{"formula": "Ni3Pt4Cu", "sg": "P4/mmm, No. 123", "case": "+3% uniaxial deformation along [001], cell otherwise fixed", "xc": "DFT-r2SCAN", "remark": "doubtful", "M_orb for the most magnetic atomic species [Bohr magnetons]": 0.045, "energy relative to the unstrained structure [meV per atom]": 9.919, "uniaxial normal stress (compression negative) [GPa]": 7.668}
{"formula": "VCrMnGe", "sg": "F-43m, No. 216", "case": "-3.6% uniaxial deformation along [110], cell otherwise fixed", "xc": "DFT-PBEsol", "remark": "doubtful", "M_orb for the most magnetic atomic species [Bohr magnetons]": 0.012, "energy relative to the unstrained structure [meV per atom]": 19.89, "uniaxial normal stress (compression negative) [GPa]": -14.84}
{"formula": "Mn3Ge", "sg": "Pm-3m", "case": "+1.5% uniaxial strain along [001]", "xc": "DFT-PBEsol", "M_orb for the most magnetic atomic species [Bohr magnetons]": 0.012, "energy relative to the unstrained structure [meV per atom]": 0.529, "uniaxial normal stress (compression negative) [GPa]": 1.194}
{"formula": "L12-ordered CoPt3", "case": "uniaxial strain ε = +1% along [001]", "xc": "DFT-PBEsol", "M_orb for the most magnetic atomic species [Bohr magnetons]": 0.056, "energy relative to the unstrained structure [meV per atom]": 1.004, "uniaxial normal stress (compression negative) [GPa]": 2.282}
{"formula": "Mn6GaSn", "sg": "P4/mmm, No. 123", "xc": "DFT-r2SCAN", "remark": "not the ground state; doubtful", "M_orb for the most magnetic atomic species [Bohr magnetons]": 0.003}
{"formula": "γ-MnS", "case": "P = 3 GPa", "xc": "DFT-PBEsol", "remark": "not the ground state", "M_orb for the most magnetic atomic species [Bohr magnetons]": 0.010}
{"formula": "TiCoPtAl", "sg": "F-43m, No. 216", "case": "uniaxial strain ε = -1.2% along [001]", "xc": "DFT-PBEsol", "M_orb for the most magnetic atomic species [Bohr magnetons]": 0.032, "energy relative to the unstrained structure [meV per atom]": 0.121, "uniaxial normal stress (compression negative) [GPa]": -0.249}
{"formula": "FeCuGa2", "sg": "P4/mmm, No. 123", "case": "uniaxial strain ε = -2.4% along [001]", "xc": "DFT-PBEsol", "M_orb for the most magnetic atomic species [Bohr magnetons]": 0.064, "energy relative to the unstrained structure [meV per atom]": 0.494, "uniaxial normal stress (compression negative) [GPa]": -0.698}
{"formula": "TaCo", "sg": "Pm-3m, No. 221", "case": "-2% biaxial strain parallel to (001)", "xc": "SOGGA", "remark": "not the ground state", "M_orb for the most magnetic atomic species [Bohr magnetons]": 0.077, "average in-plane stress (tensile positive) [GPa]": 2.559}
{"formula": "Co2GaGe", "sg": "Fm-3m, No. 225", "xc": "WC", "M_orb for the most magnetic atomic species [Bohr magnetons]": 0.028}
{"formula": "VMnIrNi", "sg": "Pmmm, No. 47", "case": "with the lattice vectors of VMnIrRh", "xc": "DFT-PBEsol", "remark": "doubtful", "M_orb for the most magnetic atomic species [Bohr magnetons]": 0.015}
{"formula": "CaCoSb2", "sg": "P4/nmm, No. 129", "xc": "DFT-r2SCAN", "remark": "doubtful", "M_orb for the most magnetic atomic species [Bohr magnetons]": 0.048}
{"formula": "VMn2Si", "sg": "P4/mmm, No. 123", "case": "-1.5% biaxial strain parallel to (001)", "xc": "vdW-DF2", "M_orb for the most magnetic atomic species [Bohr magnetons]": 0.012, "energy relative to the unstrained structure [meV per atom]": 6.638, "average in-plane stress (tensile positive) [GPa]": -5.645}
{"formula": "Ni7Sn", "sg": "P-6m2, No. 187", "case": "with the lattice vectors of Ni7Ge", "xc": "DFT-r2SCAN", "remark": "doubtful", "M_orb for the most magnetic atomic species [Bohr magnetons]": 0.036}
{"formula": "TaIrCo4", "sg": "F-43m, No. 216", "case": "-1.5% biaxial strain parallel to (001)", "xc": "DFT-r2SCAN", "remark": "doubtful", "M_orb for the most magnetic atomic species [Bohr magnetons]": 0.069, "energy relative to the unstrained structure [meV per atom]": 6.834, "average in-plane stress (tensile positive) [GPa]": -5.988}
{"formula": "MnRhCoSi", "sg": "F-43m, No. 216", "case": "-2% biaxial strain parallel to (001)", "xc": "DFT-PBEsol", "M_orb for the most magnetic atomic species [Bohr magnetons]": 0.020, "energy relative to the unstrained structure [meV per atom]": 8.528, "average in-plane stress (tensile positive) [GPa]": -5.461}
{"formula": "CoNiCu", "sg": "P3m1, No. 156", "case": "P = 8 GPa", "xc": "DFT (LDA)", "M_orb for the most magnetic atomic species [Bohr magnetons]": 0.065}
{"formula": "YMnFeGe2", "sg": "I-4m2, No. 119", "case": "+0.75% biaxial strain parallel to (001)", "xc": "DFT-r2SCAN", "remark": "doubtful", "M_orb for the most magnetic atomic species [Bohr magnetons]": 0.013, "energy relative to the unstrained structure [meV per atom]": 1.186, "average in-plane stress (tensile positive) [GPa]": 1.362}
{"formula": "MnCoIn", "sg": "I4mm", "xc": "DFT (LDA)", "M_orb for the most magnetic atomic species [Bohr magnetons]": 0.027}
{"formula": "MnAuNiAl", "sg": "Pmmm", "case": "on the lattice of MnRhNiAl", "xc": "DFT-PBEsol", "M_orb for the most magnetic atomic species [Bohr magnetons]": 0.009}
{"formula": "MnFeRhGe", "sg": "F-43m, No. 216", "case": "-2.4% biaxial strain parallel to (111)", "xc": "DFT (LDA)", "M_orb for the most magnetic atomic species [Bohr magnetons]": 0.037}
{"formula": "Mn3FePd4", "sg": "P4/mmm, No. 123", "xc": "rVV10", "remark": "not the ground state", "M_orb for the most magnetic atomic species [Bohr magnetons]": 0.012, "Poisson's ratio (Voigt–Reuss–Hill average)": 0.330, "polycrystalline P-wave velocity [km s⁻¹]": 4.852, "transverse elastic wave velocity in the polycrystal [km s⁻¹]": 2.445, "Debye temperature Θ_D from the average sound velocity [K]": 330.8}
{"formula": "MnTeS2", "sg": "R-3m", "case": "-1% biaxial strain in the (0001) plane", "xc": "DFT-r2SCAN", "remark": "doubtful", "M_orb for the most magnetic atomic species [Bohr magnetons]": 0.004, "energy relative to the unstrained structure [meV per atom]": 1.513, "average in-plane stress (tensile positive) [GPa]": -1.159}
{"formula": "Fe2Sb3", "sg": "R-3c, No. 167", "xc": "r2SCAN+rVV10", "remark": "doubtful", "M_orb for the most magnetic atomic species [Bohr magnetons]": 0.098}